Simulation summary

Q: What does optB88-vdW//rev-vdW-DF2 give for decomposition of surface-bound BH$_{2}$OC(CH$_{3}$)(CHC(CH$_{3}$)(O)) to adsorbed acetylacetonate and adsorbed BH$_{2}$ on molybdenum (321) (acac: acetylacetonate) (remark: the same calculation in rev-vdW-DF2 missed its lab check)?
A: The activation energy from the adsorbed reactant is 0.43 eV and the E$_{a}$,app (from the gas-phase reactant) is -2.92 eV.

Q: What does r²SCAN give for F on C's site in 4H-SiC [P63mc] (4H polytype, hexagonal (h) C site, charge +1, F relaxed off the site)?
A: The on-site IFC of F (softest axis) is 2.2 eV/Å², the on-site force constant of F along the intermediate principal axis is 8.4 eV/Å² and the on-site IFC of F (stiffest axis) is 11.3 eV/Å².

Task: estimate the HSE06 result for Cr on Zr's site in HfZrO4 [P21] (an ordered alloy) (remark: this method missed its lab check on levels).
Answer: zero-phonon line energy E$_{ZPL}$ for capture of an electron by the defect with charge 0 4.09 eV, structural relaxation energy after a defect of charge 0 captures an electron 1.36 eV, average phonon energy for electron capture in charge state 0 75 meV, Huang–Rhys factor S (lower bound, electron capture, q = 0) 18.2, classical CC-diagram barrier to nonradiative electron trapping by a defect of charge 0 1.38 eV and vertical emission energy for radiative electron capture by the 0 state 2.74 eV

Task: estimate the transition-state theory on r²SCAN-D4//PBE0-D3(BJ) result for the gas-phase reaction TaF4(NHMe) → TaHF4 + HN=CH2 (remark: not checked against measurements; the saddle lies below the separated products).
Answer: log10 of the first-order rate coefficient at the high-pressure limit, in s⁻¹, at 200 °C -9.2, log10 of the first-order rate coefficient at the high-pressure limit, in s⁻¹, at 300 °C -5.3 and log10 of the first-order rate coefficient at the high-pressure limit, in s⁻¹, at 400 °C -2.6

Q: What does r²SCAN+rVV10 give for Al in place of Hf paired with a vacancy of O at the 180° domain wall on (010) in polar orthorhombic (Pca21) Hf0.5Zr0.5O2 (with the tetragonal pattern reversed and the polar layers in register, which is locally Pbca, cations ordered in planes that alternate along c, charge +1, defect at (0, 0, 0) and (0.25, -0.25, -0.25) of the non-polar parent's cell, 3-fold O site, one defect per 53 Å² of wall, wall moving with oxygen crossing the cation plane) (remark: not checked against measurements)?
A: The domain-wall motion barrier without the defect, for the same wall area is 0.743 eV.

Task: estimate the r²SCAN result for an O atom (bonded to 2 In and 2 Zn at 2.00 to 2.34 Å) in amorphous In-Zn oxide (In:Zn = 1:3) (defect-free, quenched sample 4) (remark: such values missed their lab check; a learned potential made the glass).
Answer: ¹⁷O quadrupole coupling constant (C_Q) -1.56 MHz and η (EFG) 0.57

Task: estimate the TASK result for a regular Si-Si bond near the interface of SiO2 on Si(001) under 1.5% biaxial compression (1.5 Å on the Si side of interface 1, site with 1 O and 3 Si bonded neighbours) (remark: one site in one model; one charge is only metastable; a lower state of another sort isn't counted; the same calculation in HSE06 missed its lab check).
Answer: energy of the +2/0 charge transition level above the valence-band maximum of silicon -1.01 eV

Task: estimate the PBEsol result for the band of the up-and-down vibration of H bonded to three Ru (one mode per cell) at the reacting site before the step Et* + H* → C2H6 (earlier: C2H6 dissociates at a bond to H) on pristine Ru(0001) (1.0 nm² supercell) (remark: not checked against measurements).
Answer: infrared intensity per cell for polarization perpendicular to the surface 0.3 km/mol

Task: estimate the r²SCAN ΔSCF on r²SCAN+rVV10 geometries result for a C atom (in C6H15O3Si; bonded to 2 H, O and C; C-O 1.44 Å, C-C 1.52 Å) of the adsorbed product of the step O-H* + Si(OEt)4 → O-Si(OEt)3* + EtOH on amorphous InGaZnO4 with 6.9 OH per nm² (coverage 0.86 per nm²) (remark: its lab check passed, but had no case like this; one small patch, and a learned potential made the glass; the surface is metastable, as it has a lower form; the product may have lower forms).
Answer: C 1s XPS peak position on a binding-energy scale zeroed at the adsorbate-free surface's vacuum level and calibrated with one measured line 291.08 eV

Q: What does a collision-limit estimate on CCSD(T)//PBE0-D3(BJ) give for the gas-phase reaction LaCp2(tBu) → LaCp2 + tBu (remark: not checked against measurements; a large T1 diagnostic)?
A: The log10 k$_{∞}$ (s⁻¹), upper bound, 200 °C is -6.7, the log10 k$_{∞}$ (s⁻¹), upper bound, 300 °C is -2.1 and the log10 k$_{∞}$ (s⁻¹), upper bound, 400 °C is 1.2.

Task: estimate the rev-vdW-DF2 result for atomic O adsorbed on Ir(111) precovered with 7.4 O per nm² (1.61 nm² cell) (remark: this method missed its lab check on clean surfaces; the clean surface's cell may differ in width).
Answer: coverage-induced change in adsorption energy from the clean surface (positive if weaker) 0.70 eV

Task: estimate the r²SCAN-D4//ωB97X-D3(BJ) result for the gas-phase dissociation AlMe3(SMe2) → AlMe2(SMe2) + CH3 (remark: not checked against measurements).
Answer: bond strength (BDE, 0 K) 3.28 eV

Q: What does rev-vdW-DF2 give for CH$_{3}$C(O)CHC(CH$_{2}$)O* on Si-terminated PtSi(011) (setting with b < a < c) (remark: this method missed its lab check)?
A: The formation energy referenced to gas-phase CH$_{4}$, H$_{2}$O and H$_{2}$ is 3.40 eV.

Task: estimate the HSE06 result for Re substitutional at the W site of freestanding single-layer 2H-WTe$_{2}$ (remark: such sites, shapes and spins missed their lab check).
Answer: total magnetic moment (spin only) in charge state +1 0.0 μ_B, d(Re–Te) to the nearest neighbour at q = +1 2.68 Å, Bader (QTAIM) charge of the Re atom, q = +1 0.13 e, total magnetic moment (spin only) in charge state 0 1 μ_B, d(Re–Te) to the nearest neighbour at q = 0 2.64 Å and Bader (QTAIM) charge of the Re atom, q = 0 0.17 e

Q: What does HSE06 give for missing O atom near the interface of amorphous Al$_{2}$O$_{3}$ with amorphous InGa$_{3}$Zn$_{2}$O$_{8}$ (mixed Ga/In coordination (2 Ga, 1 In), 4.0 Å inside a-InGa$_{3}$Zn$_{2}$O$_{8}$ from interface 1) (remark: one site in one model; a metastable level; the glass itself may hold the carrier; this method missed its lab check)?
A: The +1/0 CTL referenced to the VBM of amorphous InGa$_{3}$Zn$_{2}$O$_{8}$ is 2.14 eV, the E$_{CBM}$(a-InGa$_{3}$Zn$_{2}$O$_{8}$) − ε(+1/0) is 0.72 eV, the +1/0 CTL referenced to the VBM of amorphous Al$_{2}$O$_{3}$ is 1.91 eV and the E$_{CBM}$(a-Al$_{2}$O$_{3}$) − ε(+1/0) is 3.53 eV.

Q: What does r²SCAN give for hexagonal aluminum nitride (AlN) [#186] (wurtzite-type, shear along [1$\bar{1}$00] on (0001) superimposed on a constant 4 GPa hydrostatic pressure, other stresses relaxed, stress and strain excluding the hydrostatic preload)?
A: The shear force per unit deformed area at 21% shear strain is 19.8 GPa, the shear force per unit deformed area at 24.5% shear strain is 21.1 GPa, the shear force per unit deformed area at 28% shear strain is 21.5 GPa and the shear force per unit deformed area at 31.5% shear strain is 21.1 GPa.

Task: estimate the scalar-relativistic r²SCAN result for the isolated neutral Ni–Lu diatomic system (ΔE = E$_{pair}$ − ΣE_atom, lowest electronic state identified) (remark: not checked against measurements).
Answer: interatomic potential energy U(r) at r = 1.3 Å 24.96 eV, interatomic potential energy U(r) at r = 1.4 Å 13.53 eV, interatomic potential energy U(r) at r = 1.5 Å 6.570 eV, interatomic potential energy U(r) at r = 1.6 Å 2.409 eV, interatomic potential energy U(r) at r = 1.8 Å -1.514 eV and interatomic potential energy U(r) at r = 2 Å -2.765 eV

Task: estimate the PBEsol result for wurtzite AlN with Mg on 12.5% of the cation sites and Hf on 12.5% of the cation sites (stress-free, one quasi-random Al36Mg6Hf6N48 cell) (remark: the same calculation in r2SCAN+rVV10 missed its lab check).
Answer: ordinary component of the high-frequency dielectric tensor, E ⊥ c 5.04 and ε∞ (E ∥ c) 5.39

Q: What does r²SCAN give for substitutional Al on the Ni site at the NiAl(110)/Ru(0001) coincidence interface (substituting on the most compressed Ni site, one antisite atom per 0.93 nm², matched at 8:15 surface cells, rotated by 30°, Ru strained by -0.2% and -2.2%) (remark: not checked against measurements; an idealized interface, with no sites tried inside the Ru)?
A: The E$_{seg}$ vs. substitutional solute in bulk NiAl (E$_{seg}$ < 0: segregation favored) is -0.08 eV.

Task: estimate the binary-encounter-Bethe (BEB) theory on Hartree-Fock orbitals with an ωB97M-V threshold result for gaseous ZnMe(OAc) (name: (acetato)(methyl)zinc) (remark: not checked against measurements).
Answer: Maxwellian EII rate coefficient at kT_e = 2 eV 1.5e-16 m³/s, Maxwellian EII rate coefficient at kT_e = 3 eV 1.5e-15 m³/s, Maxwellian EII rate coefficient at kT_e = 5 eV 1.1e-14 m³/s and Maxwellian EII rate coefficient at kT_e = 10 eV 6.9e-14 m³/s

Task: estimate the r²SCAN result for the N$_{O}$ defect in B-tantalum pentoxide (8f Wyckoff site, 2 Ta neighbours, mean distance 1.92 Å) (remark: this charge state isn't settled).
Answer: N–O nearest-neighbour bond length for charge +5 1.24 Å, N displacement from the ideal lattice site, charge state +5 1.82 Å, N–O nearest-neighbour bond length for charge +2 1.32 Å and N displacement from the ideal lattice site, charge state +2 0.79 Å

Q: What does r²SCAN give for Vac$_{O}$–Sn$_{Hf}$ in baddeleyite-type hafnium oxide (0 charge state, on the oxygen site with 3 hafnium neighbors between 2.04 and 2.14 Å)?
A: The O Bader charge (one atom, 2.9 Å from the defect center) is -1.31 e, the mean Bader charge on 2 O atoms at 3.0 Å from the defect centre is -1.31 e, the mean Bader charge on 3 O atoms at 3.1 Å from the defect centre is -1.36 e, the O Bader charge (one atom, 3.5 Å from the defect center) is -1.32 e, the Hf Bader charge (one atom, 3.8 Å from the defect center) is 2.65 e and the O Bader charge (one atom, 3.9 Å from the defect center) is -1.36 e.

Task: estimate the rev-vdW-DF2//r²SCAN+rVV10 result for a rearranged form of fluorinated β-Ga2O3(010), with terminal F and bridging F, after replacing 1.5 O per nm² by 2 F each (1.37 nm² cell).
Answer: vacuum level offset between the modified and unmodified surfaces (modified minus unmodified), referenced to the bulk-like region of the slab -0.24 eV

Task: estimate the r²SCAN result for S on O's site in monoclinic ZrO2 [P21/c] (on the O site with 3 Zr neighbours at a mean 2.09 Å, net spin 0 μB at charge +2 and 1 μB at charge +1) (remark: it has rearranged away from the named sites; one charge is never the lowest (negative U); such values missed their lab check).
Answer: E(q = +2, R$_{eq}$ of q = +1) − E(q = +2, R$_{eq}$ of q = +2) 2.03 eV, Huang-Rhys parameter for charge state +2, from the relaxed geometry of charge state +1 36, ħΩ (charge +2, +2/+1 configuration coordinate) 53 meV, E(q = +1, R$_{eq}$ of q = +2) − E(q = +1, R$_{eq}$ of q = +1) 2.00 eV, Huang-Rhys parameter for charge state +1, from the relaxed geometry of charge state +2 69 and ħΩ (charge +1, +2/+1 configuration coordinate) 26 meV